PBEsol on HSE06 geometries predicts that the complex formed by B incorporated on the Si sublattice and C incorporated on the N sublattice in β-Si3N4 (charge +1, spin 1/2, on the N site with 3 Si at a mean 1.73 Å, about C1 symmetry, nucleus: Si with 3 N at 1.71 to 1.73 Å and 1 C at 1.88 Å, 1.88 Å from the atom with the most spin) (remark: the isotropic part lacks core polarization) has an isotropic ²⁹Si hyperfine coupling a of 20.2 MHz and an axial ²⁹Si hyperfine coupling b (A∥ = a + 2b) of -1.78 MHz. DD-PBE0 on HSE06 geometries gives the complex formed by Al incorporated on the Si sublattice and Al incorporated on the Si sublattice in low quartz (SiO2) (charge -1, spin 1/2, about C1 symmetry, nucleus: Si with 4 O at 1.58 to 1.63 Å, 3.59 Å from the atom with the most spin) (remark: the isotropic part lacks core polarization) an isotropic ²⁹Si hyperfine coupling a of 1.62 MHz and an axial ²⁹Si hyperfine coupling b (A∥ = a + 2b) of -0.36 MHz. HSE06 gives the complex formed by a C substitutional and a F interstitial in Si (charge 0, spin 1/2, about Cs symmetry, nucleus: Si with 4 Si at 2.35 to 2.39 Å, 5.14 Å from the atom with the most spin) (remark: this charge is never the stable one; probably depends on the cell's size; the isotropic part lacks core polarization) an isotropic ²⁹Si hyperfine coupling a of -50.1 MHz and an axial ²⁹Si hyperfine coupling b (A∥ = a + 2b) of -1.80 MHz. DD-PBE0 on HSE06 geometries predicts that the complex formed by the O vacancy and the Si vacancy in sinoite (Si2N2O) (charge 0, spin 1, about C1 symmetry, nucleus: Si with 1 O at 1.63 Å and 3 N at 1.69 to 1.74 Å, 1.69 Å from the atom with the most spin, the higher in isotropic coupling's size of 2 such) (remark: the ground state is unsure; the isotropic part lacks core polarization) has an isotropic ²⁹Si hyperfine coupling a of 16.4 MHz and an axial ²⁹Si hyperfine coupling b (A∥ = a + 2b) of -1.06 MHz.